Simulation summary

With DFT (r2SCAN), we obtain for Nb₂IrB₂ (Immm, #71) a resistivity–mean free path product along the worst axis of 16.4 ×10⁻¹⁶ Ω m².